| formula | symmetry | case | theory | theoretical VBM–CBM gap [eV] |
|---|---|---|---|---|
| ordered Cd₀.₂₅Zn₀.₇₅Se₀.₅Te₀.₅ | R3m | - | HSE06 | 0.90 |
| WAl5 | R-3c | - | HSE06 | 0.00 |
| Al₂GeS | I4̄2d | - | DD-PBE0 | 1.73 |
| ordered In₀.₅Al₀.₂₅Ga₀.₂₅As₀.₅Sb₀.₅ | Pm | +3% biaxial strain in the (001) plane | LDA | 0.00 |
| CaCdZn₂Te₄ | P4̄m2 | - | PBEsol | 1.03 |
| LaAg₂InO₄ | P3̄m1 | - | LDA | 0.46 |
| Zr₂TiPt₃GeSi₂ | Imm2 | +1.5% shear strain between [010] and [001] | PBE0 | 2.30 |
| Hg5Se3Te2 | Imm2 | - | M08-SO | 0.74 |